First-principles data

At the r²SCAN+rVV10 level, a free-standing (001) film of 6 cation layers cut from polar orthorhombic (Pca21) HfO2 (polar axis c, at +1.5% biaxial strain, bare, faces named by its polarization as cut) (remark: not checked against measurements; the film left that phase as it relaxed, and what it became depends on the search) shows an excess normal force per unit width per face along the 5.09 Å cell edge (positive in tension) of -0.45 N/m, an excess stress per surface transverse to the 5.09 Å cell edge (positive values tensile) of 3.64 N/m and a magnitude of the excess shear stress per face along the 5.09 Å cell edge of 5.66 N/m.